Simulation summary

Compound  System  Theory  Remark  Mean Br-Al ICOHP (added Br bonded to 1 Al) [eV]  Mean Br-Al bond order ICOBI (added Br bonded to 1 Al)
Br-substituted α-Al₂O₃(0001) (initially bare, 0.7 O replaced per nm², 2 Br per replaced O)  lateral cell area of 1.37 nm²  r2SCAN+rVV10  from a provisional projection  -7.23  0.95